Simulation summary

With DFT-HSE06, we obtain for the (001) surface of SrTeO4 (C2/c) (8.2 Å film) an ionization energy of 6.82 eV. With DFT-PBEsol, we obtain for the (010) surface of Sc5GaN6 (C2/m) (9.4 Å film) an ionization energy of 3.58 eV. With DFT-HSE06, we obtain for a sheet of Hf3ZrSeTe7 an ionization energy of 4.99 eV. Calculations on a two-dimensional crystal of monoclinic NaTaOCl4 (C2/m) (layer number N = 1) with HSE06+D3 yield an ionization energy of 8.87 eV. With r²SCAN+SOC, we obtain for the orthorhombic Ag2ZnF5 (110) surface (Cmcm) (8.0 Å thick layer) an ionization energy of 6.85 eV. Calculations on the monoclinic strontium disulfide (010) surface (C2/c) (11.2 Å thick layer) with DFT-r2SCAN yield an ionization energy of 4.38 eV. Calculations on a two-dimensional crystal of Hf5S7Se3 with DFT-PBEsol yield an ionization energy of 5.88 eV. With DFT-HSE06, we obtain for a two-dimensional crystal of monoclinic VSnPt2Se8 (C2/m) (2-layer slab) an ionization energy of 5.67 eV. With DFT-r2SCAN, we obtain for the trigonal Y2CF2 (11-20) surface (P-3m1) (9.1 Å thick layer) an ionization energy of 2.99 eV. Calculations on the half-Heusler ZrPdGe (110) surface (F-43m) (4.3 Å thick layer) with mTASK yield an ionization energy of 3.46 eV. Calculations on the (101) surface of scheelite-type LuVO4 (I41/a) (4.5 Å film) with r²SCAN+D3(BJ)-ATM yield an ionization energy of 7.33 eV. Calculations on a (11-20)-oriented film of KYbS2 (≈8 Å thick, K → Rb substitution at the outermost K sites) with DFT-r2SCAN (remark: 4f levels left out) yield an ionization energy of 4.57 eV. Calculations on a two-dimensional crystal of hexagonal SbSeCl (P6_3mc) (3-layer slab) with DFT (LDA) (remark: doubtful) yield an ionization energy of 6.64 eV. Calculations on the tetragonal VSiSb (100) surface (P4/nmm) (3.5 Å thick layer) with DFT-HSE06 yield an ionization energy of 4.51 eV. Calculations on the tetragonal K2MnCl4Br2 (101) surface (I4/mmm) (11.3 Å thick layer) with DFT-PBEsol yield an ionization energy of 6.30 eV. Calculations on the tetragonal RbCaSb (100) surface (P4/nmm) (13.3 Å thick layer) with DFT-PBEsol yield an ionization energy of 3.54 eV. With DFT-r2SCAN, we obtain for the tetragonal yttrium orthotantalate (110) surface (I4_1md) (7.3 Å thick layer) an ionization energy of 7.35 eV. Calculations on the (100) surface of MnZn2N3 (Cmc21) (4.7 Å film) with DFT-r2SCAN (remark: not the ground state) yield an ionization energy of 4.42 eV. Calculations on the monoclinic CsTiTe2 (001) surface (C2/c) (11.8 Å thick layer) with DFT-r2SCAN yield an ionization energy of 4.36 eV. With DFT-HSE06, we obtain for the (100) surface of Sr3V2O8 (C2) (8.7 Å film) an ionization energy of 6.87 eV. Calculations on the monoclinic rubidium ozonide (001) surface (P2_1/c) (7.4 Å thick layer) with DFT-r2SCAN yield an ionization energy of 4.33 eV. With r²SCAN+rVV10, we obtain for the rhombohedral barium bismuth oxide (11-20) surface (12.4 Å thick layer) an ionization energy of 5.00 eV. Calculations on a sheet of At (Cmce) (2 layers) with MGGAC yield an ionization energy of 6.10 eV. Calculations on the rhombohedral MgHg2Zn2Te5 (11-20) surface (R3m) (4.5 Å thick layer) with DFT-PBEsol yield an ionization energy of 5.36 eV. Calculations on a (010)-oriented film of BeZnS2 (film thickness ~7 Å, {110}-oriented with respect to the parent cubic axes, Te in place of the outermost S) with DFT-PBEsol yield an ionization energy of 5.18 eV. With DFT-r2SCAN, we obtain for the orthorhombic Li5ReN4 (010) surface (Pmmn) (13.4 Å thick layer) an ionization energy of 4.22 eV. Calculations on a sheet of InSbSe with DFT-HSE06 (remark: doubtful) yield an ionization energy of 5.63 eV. With HSEsol, we obtain for the monoclinic In4S3Se3 (100) surface (C2) (19.6 Å thick layer) an ionization energy of 6.41 eV. Calculations on the monoclinic BaCF (010) surface (C2/m) (4.3 Å thick layer) with DFT-HSE06 yield an ionization energy of 5.17 eV. Calculations on a sheet of ZrPtSe4 (C2/m) (2 layers) with r²SCAN+D3(BJ) yield an ionization energy of 5.57 eV. Calculations on a two-dimensional crystal of monoclinic CuTeSeCl (P2_1/c) (layer number N = 1) with HSE06+D3 yield an ionization energy of 6.08 eV. With DFT-PBEsol, we obtain for a sheet of Ta2W2MoS10 an ionization energy of 5.86 eV.